| Crystal | Symmetry | Case | Theory | Remark | Electron affinity (EA) [eV] |
|---|---|---|---|---|---|
| AuScBaTe3(1 1 0) surface | P21/m, #11 | film thickness 11.5 Å | HSE06 hybrid DFT | - | 3.1 |
| SnSi3 | Pmmn | (100) surface, 12.1 Å film, hydrogen-capped | DFT (PBEsol) | - | 3.7 |
| ordered In0.25Ga0.75Se | Cm, #8 | atomically thin sheet, 1-layer | r2SCAN+D4 | doubtful | 3.9 |
| MoBaF6(11-20) surface | R-3, #148 | film thickness 15.9 Å | r2SCAN meta-GGA | doubtful: the smearing may have much effect on the result | 4.8 |
| Li2O | P42/mnm | (101) surface, 12.4 Å film | HSE06 hybrid DFT | - | 0.8 |
| GaIn4NAs4(1 0 0) surface | I-4, #82 | film thickness 18.2 Å | r2SCAN+D4 | - | 4.4 |
| AlScO3 | - | (010)-oriented film, about 8 Å thick, orientation given in the ordered crystal's axes, with gallium in place of the outermost scandium | DFT-LDA | - | 3.9 |
| HgTeSe2 | - | antimony on the selenium site in a sheet, 1-in-24 replacement | r2SCAN meta-GGA | doubtful | 5.5 |
| ScIn2AlN4 | R3m | (11-20) surface, 6.3 Å film | r2SCAN+D3(BJ)-ATM | - | 4.6 |
| Tl2CuAgCl6(1 0 0) surface | I4/mmm, #139 | film thickness 6.9 Å | DFT-LDA | - | 6.3 |
| Ta2VO6 | C2/m | (010) surface, 5.6 Å film | HSE06 hybrid DFT | - | 2.1 |
| SnGe4Te5 | Cm | (010) surface, 4.2 Å film | rev-vdW-DF2 | - | 4.0 |
| ordered In0.5Ga0.5F3(11-20) surface | R-3, #148 | film thickness 5.2 Å | HISS | - | 5.1 |
| In2Ba2O5(0 0 1) surface | C2/m, #12 | film thickness 5.9 Å | optB86b-vdW | - | 3.9 |
| La2FeCoO6 | R-3 | (11-20) surface, 5.4 Å film | r2SCAN meta-GGA | - | 4.2 |
| HfBaAs2(11-20) surface | R-3m, #166 | film thickness 8.0 Å | DFT (PBEsol) | - | 3.3 |
| Ge4SSe2Te | Pm | sheet, 3 layers | rVV10 | doubtful | 3.7 |
| YBiV2O8 | I-4m2 | (100) surface, 3.6 Å film | r2SCAN+rVV10 | - | 3.7 |
| MgHgS2 | Cm | (010) surface, 9.4 Å film | WC | doubtful: the cell's symmetry or starting geometry may have kept it from a lower structure | 4.0 |
| PtS2 | - | atomically thin sheet | TASK | - | 4.4 |
| CdAg2SiSSe3(0 1 0) surface | Cm, #8 | film thickness 12.2 Å | r2SCAN+D3(BJ)-ATM | - | 4.4 |
| CuLi4NCl2(0 1 0) surface | Immm, #71 | film thickness 14.7 Å | DFT (PBEsol) | doubtful: the smearing may have much effect on the result | 1.8 |
| TeO3 | R-3c | (10-10) surface, 5.7 Å film | r2SCAN meta-GGA | - | 7.5 |
| PbZrF6 | - | (110) film, about 9 Å thick, with Br for the outermost F | WC | - | 3.7 |